DFT results

Formula & Space group & System & Theory & Remark & Highest-frequency Γ mode without LO–TO splitting [cm-1] \\
\hline
InGa$_2$Al$_3$As$_6$ & P3m1 & +4.5% equibiaxial strain in (0001), other strain components zero & HSE06 & without LO-TO splitting & 361 \\
ScNi$_2$Si & P6$_3$/mmc & - & PBEsol & without LO-TO splitting & 377 \\
ordered Ga$_{0.5}$In$_{0.5}$P$_{0.5}$Sb$_{0.5}$ & I2$_1$2$_1$2$_1$ & - & HSE06 & without LO-TO splitting & 324 \\
ordered CuGeS$_{0.5}$Te$_{1.5}$ & R3m & - & r2SCAN & without LO-TO splitting & 204 \\
TaRhCo & P6$_3$/mmc & ε$_{biax}$ = +1.5% in the (0001) plane & PBEsol & without LO-TO splitting & 275 \\
Al$_2$NP & R3m & ε$_{biax}$ = -1.5% in the (0001) plane & r2SCAN & without LO-TO splitting & 663 \\
Y$_2$C$_3$N$_6$ & C2/m & - & SevenNet-0 (machine-learned potential) & without LO-TO splitting & 2135 \\
high-temperature hexagonal barium aluminate & - & +1.5% strain along [1$\bar{1}$00], no Poisson relaxation & r2SCAN & without LO-TO splitting & 968 \\
Cs$_2$NaGaH$_6$ & Fm$\bar{3}$m & constrained to the Cs$_2$NaInH$_6$ lattice & r2SCAN & without LO-TO splitting & 1328 \\
CsNCO & R3m & - & WC & without LO-TO splitting & 2165 \\
AgTi$_4$ & I4/mmm & - & r2SCAN & without LO-TO splitting & 250 \\
YCu4Al2 & I4/mmm & - & PET-OMat-S (machine-learned potential) & without LO-TO splitting & 461 \\
ordered Si$_{2.5}$Ge$_{1.5}$C & R3m & pressure: 4 GPa & r2SCAN & without LO-TO splitting & 759 \\
Fe$_2$CuAl$_3$ & P4/mmm & - & r2SCAN & doubtful: the run may have ended in a false, metastable or unconverged electronic or spin state; without LO-TO splitting & 358 \\
Hf$_2$SnSe$_4$Te$_2$ & P3m1 & - & rVV10 & without LO-TO splitting & 208 \\
AgCdIrH$_6$ & F$\bar{4}$3m & constrained to the NaCdIrH$_6$ lattice & PBEsol & without LO-TO splitting & 2059 \\
NbCoNiAl & F-43m & +2% uniaxial strain along [111], other dimensions held & SevenNet-l3i5 (machine-learned potential) & without LO-TO splitting & 255 \\
PbHg$_2$ZnTe$_4$ & P3m1 & - & LDA & without LO-TO splitting & 175 \\
Sr$_2$Cu$_2$Al & Immm & - & PBEsol & without LO-TO splitting & 295 \\
Hf$_2$Zr$_2$O & P4/mmm & - & SevenNet-0 (machine-learned potential) & without LO-TO splitting & 279 \\
Sc$_4$AsSe$_3$ & Cmmm & ε$_{biax}$ = +3% in the (001) plane & PET-OMat-S (machine-learned potential) & without LO-TO splitting & 246 \\
YGaCO & R-3m & - & PBEsol & without LO-TO splitting & 649 \\
TeAsCl & P6$_3$mc & - & rVV10 & without LO-TO splitting & 245 \\
Ni$_2$ZnSb & Fm$\bar{3}$m & - & PBEsol & without LO-TO splitting & 180 \\